Crystal; System; Theory; Remark; net Ir GPC at 100 °C [atoms/nm²]; net Ir GPC at 300 °C [atoms/nm²]
(EtCp)Ir(CO)2/(CH3)3CNH2 thermal ALD process for Ir on Ir(111); doses: 10 Pa for 2 s then 100 Pa for 10 s, with 5 s purges; a mean-field microkinetic model on r²SCAN+rVV10//rev-vdW-DF2 (worse than guessing on published processes); "this model missed its lab check; the precursor already loosens a ligand as it lands; the model has no sink for the precursor's carbon, so any that stays limits growth; no growth of Ir, with solid C favoured; that may be false, as this functional puts deposition too far uphill; not yet steady"; 0.00; 0.087